First-principles data

compound & case & method & remark & result \\
\hline
Si–C bond cleavage by HF in the low-k organosilicate cluster model Si(OH)$_{3}$-CH$_{3}$ in aqueous solution & 3 further explicit waters, etchant at 1 mol/L, associative path & LC-ωPBE-D3(BJ)/SMD//B3LYP-D4 & this method missed its lab check & Gibbs free energy of the reactant complex relative to the separated reactants at 25 °C 19.3 kJ mol⁻¹; ΔG‡(TS1) vs. separated reactants (Si–F formation + H transfer, 25 °C) 79.8 kJ mol⁻¹; ΔG(INT) vs. separated reactants (adduct, 25 °C) 71.3 kJ mol⁻¹; second transition-state free energy at 25 °C for silicon–carbon bond cleavage with 2 hydrogen transfers, referenced to infinitely separated reactants 165.0 kJ mol⁻¹; G(product complex) − G(separated reactants) at 25 °C -78.7 kJ mol⁻¹ \\
aqueous cleavage of the Si-O bond of Si(OH)3-OC2H5 (a cluster model of deposited SiO2) by HF2⁻ & 3 further explicit waters, etchant at 1 mol/L, associative path & ωB97M-V/C-PCM//B3LYP-D4 & this method missed its lab check & Gibbs free energy of the reactant complex relative to the separated reactants at 25 °C 8.1 kJ mol⁻¹; ΔG‡(TS1) vs. separated reactants (Si–F formation + H transfer, 25 °C) 45.1 kJ mol⁻¹; Gibbs energy change from the separated reactants to the first intermediate (adduct) at 25 °C 31.7 kJ mol⁻¹; ΔG(separated reactants → TS2) at 25 °C with 2 H transfers in TS2 48.8 kJ mol⁻¹; ΔG of the second intermediate vs. separated reactants (adduct, 25 °C) 28.1 kJ mol⁻¹; G(product complex) − G(separated reactants) at 25 °C -4.2 kJ mol⁻¹ \\
aqueous cleavage of the Si-H bond of SiH(SiH3)2-H (a cluster model of silicon) by acid hydrolysis with H3O⁺ & 3 further explicit waters, etchant at 1 mol/L, direct path with no adduct & r²SCAN-D4/SMD//B3LYP-D4 & this method missed its lab check; probably too high, as the hydronium must stay beside the bond & Gibbs free energy of the reactant complex relative to the separated reactants at 25 °C 34.5 kJ mol⁻¹; Gibbs free energy of activation for Si–O bond formation, Si–H bond cleavage and 2 H transfers at 25 °C relative to the separated reactants 127.1 kJ mol⁻¹; G(product complex) − G(separated reactants) at 25 °C -3.9 kJ mol⁻¹ \\
the aqueous cleavage of the Si-O bond of Si(OH)3-OB(OH)3⁻ (a cluster model of borosilicate glass) by water (helped by H3PO4) & 3 further explicit waters, etchant at 1 mol/L, associative path & LC-ωPBE-D3(BJ)/SMD//B3LYP-D4 & this method missed its lab check & Gibbs free energy of the reactant complex relative to the separated reactants at 25 °C -17.8 kJ mol⁻¹; ΔG‡(TS1) vs. separated reactants (Si–O formation + H transfer, 25 °C) 45.5 kJ mol⁻¹; Gibbs energy change from the separated reactants to the first intermediate (adduct) at 25 °C 44.0 kJ mol⁻¹; ΔG(separated reactants → TS2) at 25 °C with 2 H transfers in TS2 54.3 kJ mol⁻¹; ΔG of the second intermediate vs. separated reactants (adduct, 25 °C) 38.3 kJ mol⁻¹; G(TS3, Si-O breaking) − ΣG(isolated reactants) at 25 °C 42.3 kJ mol⁻¹ \\
the aqueous cleavage of the Si-Si bond of SiH2(OH)-SiH(SiH3)2 (a cluster model of silicon) by HF & 3 further explicit waters, etchant at 1 mol/L, associative path & PBE0-D3(BJ)/SMD//B3LYP-D4 & this method missed its lab check & Gibbs free energy of the reactant complex relative to the separated reactants at 25 °C 15.7 kJ mol⁻¹; ΔG‡(TS1) vs. separated reactants (Si–F formation + H transfer, 25 °C) 57.5 kJ mol⁻¹; Gibbs energy change from the separated reactants to the first intermediate (adduct) at 25 °C 48.2 kJ mol⁻¹; Gibbs free energy of TS2 (Si–Si bond cleavage) relative to the separated reactants at 25 °C 70.9 kJ mol⁻¹; ΔG of the second intermediate vs. separated reactants (bond broken, new group bound to the center, 25 °C) 54.8 kJ mol⁻¹; Gibbs free energy change at 25 °C from the separated reactants to the third transition state (3 H transfers) 57.5 kJ mol⁻¹ \\
H$_{3}$O⁺-mediated Si–O bond hydrolysis in Si(OH)$_{3}$–OSiH$_{3}$ (SiO$_{2}$ cluster model) in aqueous solution & 1 further explicit water, etchant at 1 mol/L, associative path & ωB97M-V/C-PCM//B3LYP-D4 & this method missed its lab check; with so few waters the separated reactants lie too high, so the etchant seems too reactive & Gibbs free energy of the reactant complex relative to the separated reactants at 25 °C 17.6 kJ mol⁻¹; ΔG(INT) vs. separated reactants (adduct, 25 °C) 66.6 kJ mol⁻¹; G(product complex) − G(separated reactants) at 25 °C 44.9 kJ mol⁻¹ \\
the aqueous oxidation of the Si-Si bond of Si(SiH3)2F-SiH3 (a cluster model of silicon) by peracetic acid & 3 further explicit waters, etchant at 1 mol/L, multistep oxidation & PBE0-D3(BJ)/SMD//B3LYP-D4 & this method missed its lab check & Gibbs free energy of the reactant complex relative to the separated reactants at 25 °C 28.0 kJ mol⁻¹; ΔG(INT) vs. separated reactants (adduct, 25 °C) 47.0 kJ mol⁻¹; relative free energy ΔG of transition state 2 (2 H transfers accompanying Si–O formation and rupture of Si–Si and O–O) at 25 °C with the separated reactants taken as zero 68.9 kJ mol⁻¹; G(product complex) − G(separated reactants) at 25 °C -470.9 kJ mol⁻¹ \\
aqueous reaction of water with the SiO$_{2}$ model cluster SiF$_{3}$-OSiH$_{3}$ that breaks the Si–O bond & 3 further explicit waters, in pure water, associative path & LC-ωPBE-D3(BJ)/SMD//B3LYP-D4 & this method missed its lab check & Gibbs free energy of the reactant complex relative to the separated reactants at 25 °C 24.6 kJ mol⁻¹; ΔG‡(TS1) vs. separated reactants (Si–O formation, 25 °C) 30.4 kJ mol⁻¹; Gibbs energy change from the separated reactants to the first intermediate (adduct) at 25 °C 8.3 kJ mol⁻¹; ΔG of the second intermediate vs. separated reactants (adduct, 25 °C) 2.6 kJ mol⁻¹; ΔG(isolated reactants → TS3) at 25 °C with Si-O bond breaking and H transfer in TS3 32.1 kJ mol⁻¹; G(product complex) − G(separated reactants) at 25 °C 12.8 kJ mol⁻¹ \\
wet-etch step in which aqueous NH$_{2}$O⁻ breaks the Si-O bond of the SiO$_{2}$ cluster model Si(OH)F$_{2}$-OSiH$_{3}$ & 3 further explicit waters, etchant at 1 mol/L, associative path & LC-ωPBE-D3(BJ)/SMD//B3LYP-D4 & this method missed its lab check & Gibbs free energy of the reactant complex relative to the separated reactants at 25 °C -39.6 kJ mol⁻¹; Gibbs free energy of the first transition state (Si-O bond formation and 2 H transfers) relative to the separated reactants at 25 °C -4.1 kJ mol⁻¹; Gibbs energy change from the separated reactants to the first intermediate (adduct) at 25 °C -60.7 kJ mol⁻¹; ΔG$_{TS2}$ relative to the free reactants (Si-O bond forming, T = 25 °C) -17.5 kJ mol⁻¹; ΔG of the second intermediate vs. separated reactants (adduct, 25 °C) -32.7 kJ mol⁻¹; G(TS3, Si-O breaking) − ΣG(isolated reactants) at 25 °C 9.3 kJ mol⁻¹ \\
wet-etch step in which aqueous OH⁻ breaks the Si-O bond of the SiO$_{2}$ cluster model Si(OH)$_{3}$-OSiH$_{3}$ & 2 further explicit waters, etchant at 1 mol/L, associative path & LC-ωPBE-D3(BJ)/SMD//B3LYP-D4 & this method missed its lab check & Gibbs free energy of the reactant complex relative to the separated reactants at 25 °C -22.4 kJ mol⁻¹; ΔG‡(TS1) vs. separated reactants (Si–O formation, 25 °C) 31.2 kJ mol⁻¹; ΔG(INT) vs. separated reactants (adduct, 25 °C) -0.6 kJ mol⁻¹; G(TS2) − G(separated reactants) for the Si–O bond-breaking step at 25 °C 19.6 kJ mol⁻¹; G(product complex) − G(separated reactants) at 25 °C -21.4 kJ mol⁻¹ \\
the aqueous cleavage of the Si-N bond of Si(NHSiH3)2(NH2)-NHSiH3 (a cluster model of silicon nitride) by F⁻ & 3 further explicit waters, etchant at 1 mol/L, associative path & r²SCAN-D4/SMD//B3LYP-D4 & this method missed its lab check & Gibbs free energy of the reactant complex relative to the separated reactants at 25 °C 15.1 kJ mol⁻¹; ΔG‡(TS1) vs. separated reactants (Si–F formation, 25 °C) 46.8 kJ mol⁻¹; Gibbs energy change from the separated reactants to the first intermediate (adduct) at 25 °C 32.3 kJ mol⁻¹; G(TS2) − G(separated reactants) for H transfer at 25 °C 53.7 kJ mol⁻¹; ΔG of the second intermediate vs. separated reactants (adduct, 25 °C) 56.8 kJ mol⁻¹; G(TS3, Si-N breaking) − ΣG(isolated reactants) at 25 °C 69.8 kJ mol⁻¹ \\
oxidation of the Ge–Si bond in the SiGe cluster model Ge(SiH$_{3}$)(OH)$_{2}$-SiH$_{3}$ by HO$_{2}$⁻ in water & 2 further explicit waters, etchant at 1 mol/L, multistep oxidation & r²SCAN-D4/SMD//B3LYP-D4 & this method missed its lab check & Gibbs free energy of the reactant complex relative to the separated reactants at 25 °C 8.4 kJ mol⁻¹; ΔG‡(TS1) vs. separated reactants (Ge–O formation, 25 °C) 18.7 kJ mol⁻¹; Gibbs energy change from the separated reactants to the first intermediate (adduct) at 25 °C 11.4 kJ mol⁻¹; Gibbs energy of the second transition state relative to the separated reactants (Si-O forms and Ge-O breaks, 25 °C) 30.0 kJ/mol; Gibbs energy of the second intermediate relative to the separated reactants (with the bond whole, 25 °C) -1.6 kJ/mol; G(TS3, Ge-Si breaking) − ΣG(isolated reactants) at 25 °C 10.1 kJ mol⁻¹ \\
aqueous oxidation of the Si-Si bond of SiH3-SiH3 (a cluster model of silicon) by peracetic acid & 3 further explicit waters, etchant at 1 mol/L, one-step oxidation & PBE0-D3(BJ)/SMD//B3LYP-D4 & this method missed its lab check & Gibbs free energy of the reactant complex relative to the separated reactants at 25 °C 22.6 kJ mol⁻¹; Gibbs energy of the transition state relative to the separated reactants (2 Si-O bonds form, Si-Si breaks, O-O breaks and H transfer, 25 °C) 103.9 kJ/mol; G(product complex) − G(separated reactants) at 25 °C -456.5 kJ mol⁻¹ \\
reaction of H$_{3}$O⁺(aq) with the low-k SiOCH model cluster Si(CH$_{3}$)$_{2}$F-OSiH$_{3}$ that hydrolyzes the Si–O bond & 3 further explicit waters, etchant at 1 mol/L, associative path & ωB97M-V/C-PCM//B3LYP-D4 & this method missed its lab check; probably too high, as the hydronium must stay beside the bond & Gibbs free energy of the reactant complex relative to the separated reactants at 25 °C 40.9 kJ mol⁻¹; Gibbs free energy of the first transition state (Si-O bond formation and 2 H transfers) relative to the separated reactants at 25 °C 95.5 kJ mol⁻¹; G(product complex) − G(separated reactants) at 25 °C 59.9 kJ mol⁻¹ \\
the aqueous oxidation of the Ge-Ge bond of GeH(GeH3)2-GeH3 (a cluster model of germanium) by peracetic acid & 3 further explicit waters, etchant at 1 mol/L, one-step oxidation & PBE0-D3(BJ)/SMD//B3LYP-D4 & this method missed its lab check & Gibbs free energy of the reactant complex relative to the separated reactants at 25 °C 22.0 kJ mol⁻¹; Gibbs energy of the transition state relative to the separated reactants (2 Ge-O bonds form, Ge-Ge breaks and O-O breaks, 25 °C) 127.8 kJ/mol; G(product complex) − G(separated reactants) at 25 °C -310.2 kJ mol⁻¹ \\
Si–O bond cleavage by aqueous H$_{2}$PO$_{4}$⁻ in the low-k organosilicate cluster model Si(CH$_{3}$)$_{3}$-OSiH$_{3}$ & 3 further explicit waters, etchant at 1 mol/L, direct path with no adduct & ωB97M-V/C-PCM//B3LYP-D4 & this method missed its lab check & Gibbs free energy of the reactant complex relative to the separated reactants at 25 °C 32.7 kJ mol⁻¹; Gibbs energy of the transition state relative to the separated reactants (Si-O forms and Si-O breaks, 25 °C) 117.5 kJ/mol; G(product complex) − G(separated reactants) at 25 °C 16.3 kJ mol⁻¹ \\
the aqueous cleavage of the Ti-N bond of Ti(NH2)3-NHTi(NH2)3 (a cluster model of a nitrogen-rich nitride of Ti) by HCl & 3 further explicit waters, etchant at 1 mol/L, its parts already together, direct path with no adduct & ωB97M-V/SMD//B3LYP-D4 & this method missed its lab check; includes the metal's uptake of water; the metal may hold too few waters; forms with a further bridge, which can be much lower, were left out & Gibbs free energy of the reactant complex relative to the separated reactants at 25 °C -294.9 kJ mol⁻¹; Gibbs free energy of the transition state (Ti–Cl formation, Ti–N cleavage) relative to the separated reactants at 25 °C -237.6 kJ mol⁻¹; G(product complex) − G(separated reactants) at 25 °C -285.2 kJ mol⁻¹ \\
breaking of the Hf-O bond by HF(aq) in hafnium silicate modeled as the cluster HfF$_{3}$-OSi(OH)$_{3}$ & 3 further explicit waters, etchant at 1 mol/L, a path on which the metal first binds the new group & LC-ωPBE-D3(BJ)/SMD//B3LYP-D4 & this method missed its lab check; includes the metal's uptake of water; the metal may hold too few waters; forms with a further bridge, which can be much lower, were left out & Gibbs free energy of the reactant complex relative to the separated reactants at 25 °C -73.4 kJ mol⁻¹; ΔG‡(TS1) vs. separated reactants (Hf–F formation, 25 °C) -32.5 kJ mol⁻¹; Gibbs free energy of the first intermediate (bond intact, new non-water ligand on the metal) relative to the separated reactants at 25 °C -38.3 kJ mol⁻¹; relative Gibbs energy ΔG of INT2 (bond uncleaved, incoming non-water group bound to the metal, 25 °C, separated reactants as zero) -75.6 kJ mol⁻¹; Gibbs free energy of the third intermediate (bond intact, new non-water ligand on the metal) relative to the separated reactants at 25 °C -86.3 kJ mol⁻¹; relative Gibbs energy of TS4 (Hf-O bond breaking, 25 °C, separated reactants set to zero) -60.6 kJ mol⁻¹ \\
neutral hydrolysis of the Ti–N bond of Ti(OH)$_{3}$-NHTi(OH)$_{3}$ (a model cluster for the oxidized titanium nitride surface) in water & 3 further explicit waters, in pure water, hydrolysis & LC-ωPBE-D3(BJ)/SMD//B3LYP-D4 & this method missed its lab check; includes the metal's uptake of water; the metal may hold too few waters; forms with a further bridge, which can be much lower, were left out & Gibbs free energy of the reactant complex relative to the separated reactants at 25 °C -11.8 kJ mol⁻¹; activation free energy ΔG‡ for breaking the Ti-N bond at 25 °C (referenced to infinitely separated reactants) 10.7 kJ mol⁻¹; G(product complex) − G(separated reactants) at 25 °C -54.0 kJ mol⁻¹ \\
aqueous reaction of water with the Ta$_{2}$O$_{5}$ model cluster TaO(OH)$_{2}$-OTaO(OH)$_{2}$ that breaks the Ta–O bond & 3 further explicit waters, in pure water, hydrolysis & ωB97M-V/C-PCM//B3LYP-D4 & this method missed its lab check; includes the metal's uptake of water; the metal may hold too few waters; forms with a further bridge, which can be much lower, were left out & Gibbs free energy of the reactant complex relative to the separated reactants at 25 °C -102.0 kJ mol⁻¹; activation free energy ΔG‡ for breaking the Ta-O bond at 25 °C (referenced to infinitely separated reactants) -11.8 kJ mol⁻¹; G(product complex) − G(separated reactants) at 25 °C -86.3 kJ mol⁻¹ \\
reaction Si(OH)$_{3}$-OZr(OH)$_{3}$ + H2O assisted by H$_{3}$PO$_{4}$ (aqueous Si–O cleavage, Zr silicate cluster model) & 3 further explicit waters, etchant at 1 mol/L, associative path & ωB97M-V/C-PCM//B3LYP-D4 & this method missed its lab check; includes the metal's uptake of water; the metal may hold too few waters; forms with a further bridge, which can be much lower, were left out & Gibbs free energy of the reactant complex relative to the separated reactants at 25 °C -84.4 kJ mol⁻¹; ΔG‡(TS1) vs. separated reactants (Si–O formation, 25 °C) 1.1 kJ mol⁻¹; Gibbs energy change from the separated reactants to the first intermediate (adduct) at 25 °C -7.2 kJ mol⁻¹; ΔG of the second intermediate vs. separated reactants (adduct, 25 °C) -3.3 kJ mol⁻¹; G(TS3, Si-O breaking) − ΣG(isolated reactants) at 25 °C 12.3 kJ mol⁻¹; G(product complex) − G(separated reactants) at 25 °C -74.6 kJ mol⁻¹ \\
HF attack on a Ti(OH)$_{2}$F-OTi(OH)$_{3}$ cluster representing TiO$_{2}$ with Ti–O bond rupture in aqueous medium & 3 further explicit waters, etchant at 1 mol/L, a path on which the metal first binds the new group & r²SCAN-D4/SMD//B3LYP-D4 & this method missed its lab check; includes the metal's uptake of water; the metal may hold too few waters; forms with a further bridge, which can be much lower, were left out & Gibbs free energy of the reactant complex relative to the separated reactants at 25 °C -10.1 kJ mol⁻¹; ΔG‡(TS1) vs. separated reactants (Ti–F formation + H transfer, 25 °C) 6.5 kJ mol⁻¹; Gibbs free energy of the first intermediate (bond intact, new non-water ligand on the metal) relative to the separated reactants at 25 °C -40.9 kJ mol⁻¹; G(TS2) − G(separated reactants) for H transfer at 25 °C -10.8 kJ mol⁻¹; relative Gibbs energy ΔG of INT2 (bond uncleaved, incoming non-water group bound to the metal, 25 °C, separated reactants as zero) -14.0 kJ mol⁻¹; G(TS3, Ti-O breaking) − ΣG(isolated reactants) at 25 °C 7.8 kJ mol⁻¹ \\
reaction [Ga(OH)$_{3}$–NH$_{2}$]⁻(aq) + HF(aq) (Ga–N cleavage, cluster model of GaN in alkali) & 3 further explicit waters, etchant at 1 mol/L, a path on which the metal first binds the new group & LC-ωPBE-D3(BJ)/SMD//B3LYP-D4 & this method missed its lab check; includes the metal's uptake of water; the metal may hold too few waters & Gibbs free energy of the reactant complex relative to the separated reactants at 25 °C -63.2 kJ mol⁻¹; ΔG‡(TS1) vs. separated reactants (Ga–F formation, 25 °C) -48.9 kJ mol⁻¹; Gibbs free energy change from the separated reactants to the bond-intact intermediate bearing a new non-water ligand on the metal center at 25 °C -74.4 kJ mol⁻¹; G(TS2) − G(separated reactants) for the Ga–N bond-breaking step at 25 °C -56.1 kJ mol⁻¹; G(product complex) − G(separated reactants) at 25 °C -62.2 kJ mol⁻¹ \\
HF attack on a SiH$_{2}$(OH)-SnH$_{3}$ cluster representing SiGeSn with Si–Sn bond rupture in aqueous medium & 3 further explicit waters, etchant at 1 mol/L, associative path & LC-ωPBE-D3(BJ)/SMD//B3LYP-D4 & this method missed its lab check & Gibbs free energy of the reactant complex relative to the separated reactants at 25 °C 21.8 kJ mol⁻¹; Gibbs energy change from the separated reactants to the first intermediate (adduct) at 25 °C 57.1 kJ mol⁻¹; ΔG of the second intermediate vs. separated reactants (adduct, 25 °C) 12.9 kJ mol⁻¹; ΔG(isolated reactants → TS3) at 25 °C with Si-Sn bond breaking and H transfer in TS3 51.2 kJ mol⁻¹; relative free energy ΔG of the bond-cleaved intermediate Int3 bearing a new group on the centre at 25 °C (separated reactants taken as zero) 45.7 kJ mol⁻¹; ΔG(isolated reactants → H-transfer TS4) at 25 °C 38.6 kJ mol⁻¹ \\